Calculated properties

| compound | system | functional | remark | result |
|---|---|---|---|---|
| amorphous In-Ga-Zn oxide (In:Ga:Zn = 2:2:1) | Ga atom (bonded to 4 O; 3.61 Å from the defect) at interstitial H (charge -1; as H on metal; nearest metals In at 1.8 Å, In at 2.1 Å, Ga at 3.3 Å, Zn at 3.4 Å and In at 3.6 Å) | r²SCAN | such values missed their lab check; a learned potential made the glass; usually not the lowest form at this charge; the sign means little, as η is near 1 | quadrupole coupling C_Q of ⁷¹Ga -13.9 MHz; field-gradient asymmetry η 0.99 |
| amorphous InGaZnO4 of low density (5.24 g/cm³) | Ga atom (neighbours O at 1.85, 1.85, 1.86 and 1.93 Å; nearest metal Ga at 3.02 Å; 2.45 Å from the defect) at interstitial H (charge +1; as a hydroxyl; nearest metals Ga at 2.5 Å, Zn at 2.7 Å, In at 2.9 Å, Ga at 3.0 Å and In at 3.0 Å) | r²SCAN | such values missed their lab check; a learned potential made the glass | quadrupole coupling C_Q of ⁷¹Ga 20.6 MHz; field-gradient asymmetry η 0.45 |
| amorphous In-Ga-O with In:Ga = 1:2 | Ga atom (bonded to 5 O; 2.93 Å from the defect) at interstitial H (charge -1; as a hydroxyl; nearest metals Ga at 2.5 Å, In at 2.6 Å, Ga at 2.6 Å, In at 2.8 Å and Ga at 2.9 Å) | LAK on r2SCAN geometries | such values missed their lab check; a learned potential made the glass; metals trap two of the electrons, and in HSE06 such forms are almost never as stable as charge +1; includes a lasting rearrangement of the glass | quadrupole coupling C_Q of ⁷¹Ga 19.8 MHz |
| amorphous indium gallium zinc oxide with an atomic ratio of In:Ga:Zn = 2:1:2 | Ga atom (bonded to 5 O at 1.84 to 2.12 Å), no defects, quench #1 | r2SCAN with semicore states | such values missed their lab check; a learned potential made the glass | quadrupole coupling C_Q of ⁷¹Ga 19.4 MHz |
| amorphous In-Ga-Zn oxide (In:Ga:Zn = 2:1:1) | Ga atom (bonded to 4 O at 1.83 to 1.91 Å), defect-free, quenched sample 6 | r2SCAN with semicore states | such values missed their lab check; a learned potential made the glass | quadrupole coupling C_Q of ⁷¹Ga -16.7 MHz |
| amorphous Ga2O3 | Ga atom (bonded to 4 O at 1.82 to 1.94 Å), no defects, quench #1 | HSE06 on r2SCAN geometries | such values missed their lab check; a learned potential made the glass | quadrupole coupling C_Q of ⁷¹Ga 16.6 MHz |
| amorphous In-Ga-O with In:Ga = 2:1 | Ga atom (bonded to 4 O at 1.81 to 1.91 Å) (the lower in coupling of 2 such), no defects, quench #1 | HSE06 on r2SCAN geometries | such values missed their lab check; a learned potential made the glass | quadrupole coupling C_Q of ⁷¹Ga 19.9 MHz |
| amorphous Ga-Zn-O with Ga:Zn = 2:1 | Ga atom (bonded to 5 O at 1.86 to 2.01 Å), no defects, quench #1 | r2SCAN with semicore states | such values missed their lab check; a learned potential made the glass; the sign means little, as η is near 1 | quadrupole coupling C_Q of ⁷¹Ga -15.1 MHz |